When corundum-type Mg4Ta2O9 in P-3c1, No. 165 (temperature: 300, bands: hse06, carriers: holes, doping: 19) is calculated with perturbation theory (r²SCAN), the electronic relative permittivity ε_el provided to AMSET is 3.6.